Simulation summary

When substitutional arsenic on the tellurium site (site 1 of 4) in ordered W0.75Mo0.25Te2 (P-6m2) (12.5% As substitution) is calculated with rev-vdW-DF2 (remark: doubtful: the cells may differ in a second way, such as a distortion that only some of them made, so their differences needn't come from the stated change), the total spin magnetic moment of the cell is 0.000 μ_B and the largest local spin magnetic moment μ_spin is 0.000 μ_B. When a neutral vacant zinc site (site 5 of 7) in ordered Mg0.125Zn0.875O (P3m1) (48-atom supercell) is calculated with r2SCAN meta-GGA (remark: doubtful: the moment doesn't fit the electron count, so bands are partly filled on this k-mesh), the total spin magnetic moment of the cell is 1.607 μ_B and the largest local spin magnetic moment μ_spin is 0.318 μ_B. We ran r2SCAN+rVV10 on Ge substituting for P (next to 2 Cd and 2 Ta) in Cd2GaTaP4 (Pmm2) (1 in 16) (remark: doubtful) and found that its total spin magnetic moment of the cell is 1 μ_B. When a neutral vacant gallium site (site 4 of 7) in ordered In0.125Ga0.875Se (P1) (32-atom supercell) is calculated with PBE+D4 (remark: doubtful), the total spin magnetic moment of the cell is 0.214 μ_B and the largest local spin magnetic moment μ_spin is 0.065 μ_B. We ran LAK on substitutional copper on the magnesium site in perovskite potassium magnesium fluoride (12.5% Cu substitution) and found that its total spin magnetic moment of the cell is 1 μ_B and its largest local spin magnetic moment μ_spin is 0.811 μ_B. We ran PBE+D3(BJ) on a neutral native fluorine interstitial in ReO3-type aluminum fluoride (32-atom supercell) and found that its total spin magnetic moment of the cell is 1 μ_B and its largest local spin magnetic moment μ_spin is 0.670 μ_B. We ran DFT (PBEsol) on a neutral K vacancy in KBBF (KBe2BO3F2) (R32) (36-atom cell) and found that its total spin magnetic moment of the cell is 0.963 μ_B and its largest local spin magnetic moment μ_spin is 0.071 μ_B. We ran AM05 on a neutral vacant sodium site in Na2MnCl4 (Pbam) (28-atom supercell) and found that its total spin magnetic moment of the cell is 19 μ_B and its largest local spin magnetic moment μ_spin is 4.082 μ_B. We ran PBEsol+D3(BJ) on Sb substituting for Se in In2SeS (P-6m2) (12.5% Sb) (remark: doubtful) and found that its total spin magnetic moment of the cell is 0.367 μ_B and its largest local spin magnetic moment μ_spin is 0.085 μ_B. When substitutional cadmium on the gallium site in ordered ScIn0.5Ga0.5O3 (R3) (substituted fraction x = 1/4) is calculated with r2SCAN meta-GGA, the total spin magnetic moment of the cell is 1 μ_B and the largest local spin magnetic moment μ_spin is 0.120 μ_B. We ran DFT (PBEsol) on a neutral vacant nitrogen site in wurtzite aluminum nitride (P63mc) (36-atom supercell at +1% (0001) epitaxial strain) and found that its total spin magnetic moment of the cell is 1 μ_B and its largest local spin magnetic moment μ_spin is 0.025 μ_B. We ran DFT (PBEsol) on substitutional phosphorus on the oxygen site in cesium iodate (R3m) (substituted fraction x = 1/27) and found that its total spin magnetic moment of the cell is 1 μ_B and its largest local spin magnetic moment μ_spin is 0.391 μ_B. We ran PW91 on a neutral native carbon interstitial in ordered Sn0.2Si0.8C (R3m) (30-atom supercell) and found that its total spin magnetic moment of the cell is 2 μ_B and its largest local spin magnetic moment μ_spin is 0.237 μ_B. When a neutral vacant sodium site in pyrochlore sodium antimonate (40-atom supercell) is calculated with DFT (PBE), the total spin magnetic moment of the cell is 1 μ_B and the largest local spin magnetic moment μ_spin is 0.073 μ_B. We ran PBE0 on a neutral N vacancy (site 2 of 2) in beta-Ge3N4 (P63/m) (28-atom cell) (remark: doubtful) and found that its total spin magnetic moment of the cell is 0.250 μ_B and its largest local spin magnetic moment μ_spin is 0.036 μ_B. When substitutional iron on the magnesium site in magnesium oxide (P42/mnm) (substituted fraction x = 1/16) is calculated with DFT (PBEsol), the total spin magnetic moment of the cell is 4.074 μ_B and the largest local spin magnetic moment μ_spin is 3.706 μ_B. When a neutral vacant silicon site in ordered Ge1.5Si1.5N4 (P-6) (28-atom supercell) is calculated with DFT (PBE) (remark: doubtful: the moment doesn't fit the electron count, so bands are partly filled on this k-mesh), the total spin magnetic moment of the cell is 3.591 μ_B and the largest local spin magnetic moment μ_spin is 0.635 μ_B. We ran DFT (PBEsol) on substitutional gallium on the lead site in clausthalite (lead selenide) (substituted fraction x = 1/16) (remark: doubtful) and found that its total spin magnetic moment of the cell is 0.399 μ_B and its largest local spin magnetic moment μ_spin is 0.087 μ_B. When a neutral sodium-on-titanium antisite defect (6-fold site) in sodium bismuth titanate (R3) (30-atom supercell) is calculated with DFT (PBE), the total spin magnetic moment of the cell is 0.997 μ_B and the largest local spin magnetic moment μ_spin is 0.250 μ_B. We ran r2SCAN+rVV10 on a neutral Te vacancy (site 2 of 4) in W3MoSe4Te4 (Pm) (24-atom cell) and found that its total spin magnetic moment of the cell is 0.000 μ_B and its largest local spin magnetic moment μ_spin is 0.000 μ_B. We ran DFT (PBEsol) on substitutional magnesium on the indium site in YInAlGaO6 (R3) (substituted fraction x = 1/4) and found that its total spin magnetic moment of the cell is 0.998 μ_B and its largest local spin magnetic moment μ_spin is 0.061 μ_B. We ran DFT (PBEsol) on substitutional tin on the indium site in InAlO3 (R32) (25% Sn substitution) (remark: doubtful: the k-mesh, or the interpolation on it, may be too coarse) and found that its total spin magnetic moment of the cell is 0.092 μ_B and its largest local spin magnetic moment μ_spin is 0.035 μ_B. We ran DFT (PBE) on a neutral vacant indium site (site 1 of 2) in In2Al5P7 (Cm) (42-atom supercell) (remark: doubtful: the moment doesn't fit the electron count, so bands are partly filled on this k-mesh) and found that its total spin magnetic moment of the cell is 1.22 μ_B and its largest local spin magnetic moment μ_spin is 0.300 μ_B. We ran r2SCAN+rVV10 on Cr substituting for Ge in GeSe2 (P-3m1) (1 in 9) and found that its total spin magnetic moment of the cell is 2.796 μ_B and its largest local spin magnetic moment μ_spin is 2.866 μ_B.